Ta3Se4 (11-20) in P63/m, film thickness 10.0 Å by r²SCAN -> E_surf 1.44 J/m^2
PdCo4Fe5 in P4/m by PBEsol -> transverse sound velocity v_t of the polycrystalline aggregate 2.647 km s⁻¹, Debye temperature derived from elastic moduli 393.3 K
Al6Cu3Ru in P3m1, Si_Al center (site 3 of 6), sublattice concentration 1/24 by r²SCAN -> energy of substitution 0.35 eV
ScAlO3 perovskite in Pnma, Se substituting for Al, 1 in 8 by LDA -> computed HOMO-LUMO energy gap ΔE_HL 0.229 eV